According to r2SCAN+rVV10//rev-vdW-DF2, the reaction of adsorbed CoCl2 with adsorbed Si to form adsorbed CoCl and adsorbed SiCl on the Si-terminated (111) facet of CoSi2 (remark: this method puts whole depositions too far uphill) has an energy of reaction with all species adsorbed separately of -0.45 eV.
According to optB88-vdW//r2SCAN+rVV10, the reaction MoO2Cl* + H2 → MoHO2* + HCl on AlN(0001) with 0.75 ML NH2 and 0.25 ML NH3 on the surface Al atoms, after the reaction N-H* + MoO2Cl2 → N-MoO2Cl* + HCl (cell footprint 1.00 nm²) (remark: not checked against measurements; the adsorbed by-product has given its proton to another atom; the polar slab has an unscreened field; the precursor's own reaction is doubtful; the reference surface relaxed to a lower form) has a reaction energy before product desorption, relative to the separated reactants of 1.25 eV and a byproduct desorption energy, E_des of 0.56 eV.
According to r2SCAN+rVV10, the etch step (*Si)SiCl3 + HCl(g) → *SiH + SiCl4(g) (HCl breaking the last Si-Si back bond; once the site has reacted with 2 HCl) on H-terminated Si(111) with one H per top-layer Si atom (simulation cell with a 1.15 nm² cross-section parallel to the surface) (remark: not checked against measurements; other bonds change too) has a reaction energy from the separated reactants to the adsorbed products, before desorption of -0.85 eV.
At the rev-vdW-DF2//r2SCAN+rVV10 level, the reaction [C2F3O2]* + HfCl4 → Cl* + [C2F3O2]HfCl3* at a full inhibitor layer of CF3COOH (bound by CF3COOH → C2O2F3* + ½ H2; 6.3 per nm²), less one molecule per cell, on bare Ru(0001) (1.57 nm² cell) (remark: not checked against measurements) shows a reaction energy before product desorption, relative to the separated reactants of -0.57 eV.
According to rev-vdW-DF2//r2SCAN+rVV10, the reaction MoO2Cl* → MoO2* + Cl* (further dissociation; following MoO2Cl2 → MoO2Cl* + Cl*; the grafted Mo is bonded to three Ir of the surface) on bare Ir(111) (1.02 nm² cell) (remark: not checked against measurements) has a reaction energy of 0.46 eV and an E_rxn to the product, at the best site located of 0.40 eV.
According to RPBE//rev-vdW-DF2, the surface reaction cyclo[CH(SiI)CHCHCHCH]* → cyclo[CH(Si)CHCHCHCH]* + I* on a CsCl-type RuSi(110) surface terminated by both Ru and Si (remark: not checked against measurements) has an energy of reaction with all species adsorbed separately of 0.30 eV.
According to ωB97M-V//r2SCAN+rVV10, the etch step HF(g) → F (on 1 Ti) + H (on 1 O) (HF splitting its H-F bond, starting over Ti and O) on clean (001) surface of anatase TiO2 (simulation cell with a 1.28 nm² cross-section parallel to the surface) (remark: not checked against measurements) has a reaction energy from the separated reactants to the product of -2.59 eV.
According to RPBE//r2SCAN+rVV10, the reaction O-H* + O-SiPh(OMe)2* → (O)2SiPh(OMe)* + MeOH (later ligand exchange; following O-H* + SiPh(OMe)3 → O-SiPh(OMe)2* + MeOH; the grafted Si is bonded to one O of the surface) on a-SiO2 surface, OH coverage 4.1 nm⁻² (cell cross-section 1.45 nm² parallel to the surface) (remark: not checked against measurements; may be largely strain; one patch of a glass that a learned potential made) has a reaction energy to the separated products of 0.54 eV, an E_rxn, adsorbed final state, no desorption of 0.82 eV and an E_des (product) of -0.29 eV.
According to RPBE//rev-vdW-DF2, the reaction NH2* + O* → NH* + OH* on Al-terminated θ-CuAl2(001) (remark: not checked against measurements) has an energy of reaction with all species adsorbed separately of 0.52 eV.
At the PBE0-D3(BJ) on r2SCAN+rVV10 geometries level, the reaction Si-C + HBr → Si-Br + H-C of one molecule with one Si-C bond in hydrogenated amorphous silicon carbonitride (SiCN:H) with 39% H (modelled as Si36N22C28H54) (at one 1.87 Å bond picked as typical, with the attacked Si bonded to 1 N and 3 C, and the leaving C to 2 H and 2 Si at angles of 105°, 113° and 117° to the bond) (remark: the same calculation in r2SCAN+rVV10 missed its lab check on reaction energies; the glass is a bond-switching model) shows a net reaction energy E_rxn (reference: molecule in vacuum and empty glass matrix, negative values favorable) of 0.16 eV.
According to r2SCAN+rVV10//rev-vdW-DF2, the surface dissociation step CCCC(ad) → 2 C2(ad) on molybdenum(110) (remark: not checked against measurements) has an energy of reaction with all species adsorbed separately of -1.02 eV.
At the rev-vdW-DF2//r2SCAN+rVV10 level, the reaction O-H* + Hf(MeCp)2Me2 → O-Hf(MeCp)2Me* + CH4 (Hf(MeCp)2Me2 = dimethylbis(methylcyclopentadienyl)hafnium) at a full inhibitor layer of (dimethylamino)trimethylsilane (bound by SiMe3(NMe2) + H* → SiC3H9* + C2H7N; 2.5 per nm²), less one molecule per cell, on amorphous HfO2 with 6.7 OH per nm² (1.19 nm² cell) (remark: not checked against measurements; one patch of a glass that a learned potential made; other bonds change too) shows a reaction energy before product desorption, relative to the separated reactants of -2.19 eV and an energy of the separated products relative to the separated reactants of -2.04 eV.